| crystal | symmetry | theory | lowest zone-center optical phonon frequency (negative if imaginary) [cm⁻¹] |
|---|---|---|---|
| RbLi2InCl6 | #148 | PET-OMAD-S+D3(BJ) (machine-learned potential) | 51.44 |